Calculated properties

Task: estimate the r²SCAN+U result for sodium manganese orthosilicate [Pc].
Answer: E_f -2.48 eV/atom

Q: What does r²SCAN+rVV10 give for YCI [C2/m]?
A: The E_f is -1.06 eV/atom.

Q: What does r²SCAN+U give for cadmium manganite [I41/amd]?
A: The E_f is -1.85 eV/atom.

Task: estimate the r²SCAN result for Cu3PSe2S2 [Pmn21].
Answer: E_f -0.27 eV/atom